## Si: silicon with 1 C, 1 N and 2 H added, and 1 Si removed, in charge state −1, structure 162069
PBEsol results
total energy change from the initial state: 0.20 eV